Calculated properties

PBEsol predicts that hexagonal MoNbTaP₃ in No. 174 has a heat of formation of -0.95 eV per atom.
PET-OMat-S+D3(BJ) (machine-learned potential) predicts that trigonal ZrSiC₂ in No. 156 has a heat of formation of -0.04 eV per atom.
r2SCAN predicts that tetragonal PZT 50/50 in No. 123 (remark: doubtful: it includes the strain energy of another functional's geometry) has a heat of formation of -2.64 eV per atom.
PBE predicts that MnNiP in P-62m has a heat of formation of -0.57 eV per atom.
PBEsol predicts that tetragonal ordered Ge₀.₅Si₀.₅O₂ in No. 109 (remark: doubtful: it includes the strain energy of another functional's geometry) has a heat of formation of -2.27 eV per atom.
LDA predicts that MnZnTe2 in R3m (remark: not the ground state) has a heat of formation of 0.00 eV per atom.
MACE-MPA-0 (machine-learned potential) predicts that Mg2CdZnS4 in Cm has a heat of formation of -1.07 eV per atom.
r2SCAN gives orthorhombic GaIn₂Sb₂As in No. 44 a heat of formation of -0.26 eV per atom.
PBEsol gives trigonal YLaTe₃ in No. 156 a heat of formation of -1.34 eV per atom.
PBEsol gives tetragonal Cu₂MgGeTe₄ in No. 82 a heat of formation of -0.22 eV per atom.
PBEsol gives monoclinic Mg₂Ba₄P₃Cl₃ in No. 12 a heat of formation of -1.36 eV per atom.
LDA gives hexagonal ReMoTe₄ in No. 187 (remark: doubtful: it includes the strain energy of another functional's geometry) a heat of formation of -0.04 eV per atom.